Q: What does r²SCAN+rVV10 give for one palladium atom on a free-standing, defect-free hexagonal BN monolayer (remark: not checked against measurements)?
A: The through-sheet diffusion barrier from where the atom lands is 6.98 eV.

Q: What does r²SCAN+rVV10 on rev-vdW-DF2 geometries give for single Mn atom on freestanding pristine monolayer 1H-NbS<sub>2</sub> (remark: not checked against measurements; assumes that the spin changes freely; noisy, as this method makes the sheet falsely magnetic)?
A: The through-sheet diffusion barrier from where the atom lands is 3.98 eV.

Task: estimate the HSE06+rVV10 on r²SCAN+rVV10 geometries result for K single atom on freestanding graphene with a one-hexagon pore whose 6 edge atoms are singly passivated by H (remark: not checked against measurements).
Answer: through-sheet diffusion barrier from where the atom lands 2.03 eV

Task: estimate the r²SCAN+rVV10 result for one Ti atom on free-standing pristine monolayer MoS<sub>2</sub> in the 1H phase, under 2% biaxial tension (remark: not checked against measurements; assumes that the spin changes freely).
Answer: through-sheet diffusion barrier from where the atom lands 1.20 eV

Q: What does HSE06+rVV10 on r²SCAN+rVV10 geometries give for an isolated V atom on suspended graphene with a 555-777 reconstructed double vacancy (remark: not checked against measurements; assumes that the spin changes freely)?
A: The through-sheet diffusion barrier from where the atom lands is 3.36 eV.

Task: estimate the HSE06+rVV10 on r²SCAN+rVV10 geometries result for one Fe atom on free-standing monolayer 1T-HfSe2 with one Se vacancy in the upper face (remark: not checked against measurements; assumes that the spin changes freely).
Answer: penetration barrier from above, relative to the landing site 1.22 eV and permeation barrier through the sheet from the lower side, relative to the adsorption site where the atom lands 1.22 eV

Task: estimate the RPBE on rev-vdW-DF2 geometries result for single Sn atom on freestanding pristine monolayer 1H-NbS<sub>2</sub> (remark: not checked against measurements).
Answer: through-sheet diffusion barrier from where the atom lands 5.39 eV

Q: What does r²SCAN+rVV10 give for single Nb atom on freestanding monolayer h-BN with one N vacancy (remark: not checked against measurements; a trap on the path costs more to leave)?
A: The penetration barrier from above, relative to the landing site is 2.71 eV and the permeation barrier through the sheet from the lower side, relative to the adsorption site where the atom lands is 2.71 eV.

Q: What does rev-vdW-DF2 on r²SCAN+rVV10 geometries give for Pd adatom on a free-standing 1H-MoSe<sub>2</sub> monolayer with a V_Se2 column vacancy (top and bottom Se of the same column missing) (remark: not checked against measurements)?
A: The through-sheet diffusion barrier from where the atom lands is 2.50 eV.

Q: What does RPBE on r²SCAN+rVV10 geometries give for one Pt atom on free-standing pristine monolayer 1T-HfSe2 (remark: not checked against measurements)?
A: The through-sheet diffusion barrier from where the atom lands is 1.46 eV.

Q: What does rev-vdW-DF2 on r²SCAN+rVV10 geometries give for one Na atom on free-standing pristine monolayer MoS<sub>2</sub> in the 1H phase, under 6% biaxial tension (remark: not checked against measurements)?
A: The through-sheet diffusion barrier from where the atom lands is 4.38 eV.

Task: estimate the r²SCAN+rVV10 result for a single Sn atom on free-standing graphene with an O-doped divacancy (4 rim C atoms replaced by O) (remark: not checked against measurements).
Answer: through-sheet diffusion barrier from where the atom lands 1.96 eV